Computed values

Si occupying one C site near the interface between (1-100)-oriented 4H-SiC and its SiO2 overlayer, 0.2 Å deep in the a-SiO2 layer measured from interface 1, bonded to 1 O and 3 Si | HSE (remark: one site in one model) | net spin moment (charge state 0): 0.00 μB | length of the Si atom's shortest bond, to O (charge state 0): 1.645 Å | intrinsic atomic orbital (IAO) charge of the Si atom (charge state 0): 0.37 e
Ga dangling bond (backed by three N) with added Cl near the interface of Al2O3 on Al0.25Ga0.75N(0001), 0.8 Å inside Al0.25Ga0.75N from interface 1, Al2O3/Al0.25Ga0.75N on the (0001) Ga face | HSE (remark: one site in one model) | net spin moment (charge state +1): 1 μB | length of the Cl atom's shortest bond, to Ga (charge state +1): 2.324 Å | intrinsic atomic orbital (IAO) charge of the Cl atom (charge state +1): 0.06 e | largest Hirshfeld spin of one atom, on Cl (charge state +1): 0.43 μB
individual N atom on a suspended, defect-free single-layer h-BN membrane, at the saddle point for passage through the sheet | HSE06-D3(BJ) on r2SCAN+rVV10 geometries (remark: bonds of the sheet break open; changing places with one of the sheet's atoms may be far easier; changing places with one of the sheet's atoms is probably far easier) | net spin moment: 1 μB | calculated gap between the filled and empty levels at Γ (in a periodic sheet of 72 atoms): 2.63 eV
near-interface P_In in a HfO2/InP(001) stack with an In-terminated InP surface, 3.6 Å into the InP from interface 1, the upper cation-terminated (001) face of InP against HfO2, at a site bonded to 4 P | HSE (remark: one site in one model; its depth differs with its charge) | net spin moment (charge state +2): 0.00 μB | length of the P atom's shortest bond, to O (charge state +2): 1.636 Å | intrinsic atomic orbital (IAO) charge of the P atom (charge state +2): 0.57 e
CN on Te's site in free-standing monolayer 2H-MoTe2 | HSE (remark: such sites, shapes and spins missed their lab check) | net spin moment (charge +1): 0.0 μB
defect complex of an oxygen vacancy and an added nitrogen atom near the a-SiO2/a-InGaZnO4 heterointerface (model 2), 6.6 Å into the a-InGaZnO4 from interface 1 | HSE (remark: one site in one model) | net spin moment (charge state +2): 1 μB | length of the N atom's shortest bond, to O (charge state +2): 1.312 Å | intrinsic atomic orbital (IAO) charge of the N atom (charge state +2): -0.28 e | largest Hirshfeld spin of one atom, on N (charge state +2): 0.56 μB
an O vacancy with added N near the interface of amorphous Al2O3 on amorphous InGaZn4O7, 2.2 Å into the amorphous InGaZn4O7 from interface 1 | HSE (remark: one site in one model) | net spin moment (charge state 0): 1 μB | length of the N atom's shortest bond, to Zn (charge state 0): 1.931 Å | intrinsic atomic orbital (IAO) charge of the N atom (charge state 0): -1.39 e | largest Hirshfeld spin of one atom, on N (charge state 0): 0.69 μB
O-vacancy defect near the interface of an amorphous HfO2 film on amorphous InGaZn4O7, 0.2 Å deep in the a-HfO2 layer measured from interface 1, bonded to 2 Hf and 1 Zn | HSE (remark: one site in one model) | net spin moment (charge state 0): 0.00 μB | shortest distance across the vacancy, Hf-Zn (charge state 0): 2.87 Å
O vacancy with 2 N in place of 2 O beside it near the interface of amorphous Al2O3 on amorphous InGaZnO4, 1.5 Å into the a-InGaZnO4 from interface 1 | HSE (remark: one site in one model) | net spin moment (charge state +3): 1 μB | largest Hirshfeld spin of one atom, on N (charge state +3): 0.78 μB
V_O + H near the interface of a-HfO2 on a-InGaZnO4, 1.1 Å into the a-HfO2 from interface 1 | HSE (remark: one site in one model; the passivant doesn't stay bonded at the defect; its depth differs with its charge) | net spin moment (charge state +2): 1 μB | length of the H atom's shortest bond, to O (charge state +2): 0.964 Å | intrinsic atomic orbital (IAO) charge of the H atom (charge state +2): 0.39 e | largest Hirshfeld spin of one atom, on Hf (charge state +2): 0.31 μB
vacancy of Mo in free-standing monolayer MoSSe (Janus 2H) | HSE (remark: the spin is unsure; such sites, shapes and spins missed their lab check) | net spin moment (charge -2): 2 μB
an N vacancy near the interface of SiO2 on the polar faces of GaN, 5.9 Å into the GaN from interface 2, the N face, (000-1), of GaN against SiO2, at a site bonded to 4 Ga | HSE (remark: one site in one model) | net spin moment (charge state -1): 0.00 μB | shortest distance across the vacancy, Ga-Ga (charge state -1): 2.63 Å